Simulation summary

With r²SCAN+U, we obtain for the copper nickel cobalt oxide CuNiCo3O8 [Cm] an E_form of -0.93 eV atom⁻¹.

Calculations on the rubidium silver fluoride Rb2AgF [R-3m] with DFT (r2SCAN) yield a crystallographic density Dx of 3.91 g cm⁻³, a ΔE vs. competing phases of 171 meV atom⁻¹ and a cohesive energy (E_coh) of 2.58 eV atom⁻¹.